Computed values

LAK on r²SCAN geometries run on amorphous InGaZnO4, O atom (neighbours Ga at 1.87 Å (which has 4 O), Ga at 1.87 Å (4 O), In at 2.13 Å (4 O); 2.81 Å from the defect) at an O vacancy holding one H (charge +1; as H on metal; the missing O was bonded to 3 In and 1 Ga; nearest metals In at 2.2 Å, Ga at 2.3 Å, In at 2.3 Å, In at 2.7 Å and Ga at 3.6 Å) (remark: such values missed their lab check; a learned potential made the glass) finished: electric quadrupole coupling constant C_Q of the O-17 nucleus = 6.51 MHz, asymmetry parameter of the nuclear quadrupole interaction = 0.24